First-principles data

[CHGNet 0.3.0 (machine-learned potential)] BaCdVO4 (barium cadmium vanadium oxide) (space group #107): atomic volume = 14.1 Å^3/atom
[DFT-PBE] HoNi4Ga8 (space group I4/mmm): formation enthalpy = -0.42 eV/atom
[optB88-vdW] intermetallic NbMoPt6 (space group #187), under uniaxial strain of +1% in the [0001] direction: mean density of states in a window of roughly ±0.2 eV centred on E_F = 0.581 states/eV per atom, strain energy = 1.454 meV per atom, σ (uniaxial, tension positive) = 3.031 GPa
[DFT-r2SCAN] intermetallic NiTi (space group #123): formation enthalpy = -0.31 eV/atom [experiment: NiTi (phase not stated): formation enthalpy -66.53 kJ/mol, or -0.3448 eV/atom (298 K)]
[DFT-r2SCAN] BaSrCoF6 (barium strontium cobalt fluoride) (space group #41): magnetization M = 0.33 μ_B/atom
[HSE06@PBE] ordered Ge0.25Si0.75O2 (space group #143): calculated lowest direct bandgap = 6.353 eV
[LAK] Mn4C2AsCl (space group P-6m2): magnetization M = 1.44 μ_B/atom
[SevenNet-l3i5 (machine-learned potential)] NaCuO2 (sodium cuprate(III)) (space group #36): energy per atom referenced to the Cmcm structure = 50.69 meV per atom